Computed values

We ran HSE06 hybrid DFT on triclinic ordered Hf0.75Zr0.25O2 (P-1, No. 2) and found that its theoretical E_g^dir is 5.58 eV.
We ran r2SCAN meta-GGA on the (100) facet of cubic C4HfTa3 (Pm-3m, No. 221) and found that its E_surf is 1.7 J/m2.
We ran HSE06 hybrid DFT on orthorhombic Cs2O4W (Pnma, No. 62) and found that its theoretical E_gap is 6.6 eV.
We ran r2SCAN meta-GGA on a neutral N vacancy in Mg2Fe2Ge2N (C2/m) (N-rich) and found that its formation enthalpy is 2.4 eV.
When monoclinic O5WZr (C2/c, No. 15) is calculated with HSE06 hybrid DFT, the theoretical E_g^dir is 4.13 eV, the theoretical energy gap including spin-orbit interaction is 4.08 eV, the crystallographic density D_x is 4.77 g cm⁻³ and the energy relative to the most stable decomposition products is 86 meV per atom.
When tetragonal Cd2CuGaTe4 (I-42m, No. 121) is calculated with HSE06 hybrid DFT, the theoretical E_g^dir is 1.34 eV and the theoretical energy gap including spin-orbit interaction is 1.06 eV.
When Na2HfO3 (C2/m) is calculated with r2SCAN meta-GGA, the theoretical E_g^dir is 5.45 eV.
We ran the study of doping limits (r²SCAN+rVV10, against HSE06's band edges) on MgCd3Te4 (I-42m) and found that its lowest Fermi level attainable by p-type doping, referenced to the VBM is 0.02 eV and its upper limit of the Fermi level under n-type doping, measured down from the CBM is -0.05 eV.
When orthorhombic LaScO3 (Pnma) is calculated with r²SCAN+rVV10, the K_0 is 171 GPa.
When tetragonal Ni6TiW (P4/mmm, No. 123) is calculated with r2SCAN meta-GGA, the average volume per atom is 12 Å^3/atom.
We ran r2SCAN meta-GGA on Ag4In (Pnma) and found that its K_0 is 92 GPa.
When monoclinic Br8K2Sr3 (C2, No. 5) is calculated with HSE06 hybrid DFT, the theoretical E_g^dir is 5.60 eV.
When hexagonal Mn2Mo3O8 (P63mc, No. 186) is calculated with r2SCAN meta-GGA, the shear modulus is 62 GPa and the Young modulus is 167 GPa.
We ran r2SCAN meta-GGA on tetragonal ordered Mg0.5Cd0.5GeP2 (I-4, No. 82) and found that its crystallographic density D_x is 3.79 g cm⁻³, its energy relative to the most stable decomposition products is 0 meV per atom and its cohesive energy E_c is 3.30 eV atom⁻¹.
When trigonal CaMg7O12Zn4 (P3m1, No. 156) is calculated with r²SCANh, the magnetization M is 0.0 μB per atom.
We ran r2SCAN meta-GGA on a dilute P impurity in tetragonal CoNiSi4 (P4/mmm, No. 123) and found that its ΔH_sol(P) is 0.09 eV, its solution energy of P at the solubility limit is 0.56 eV and its relaxation volume of the P solute is -0.4 Å3.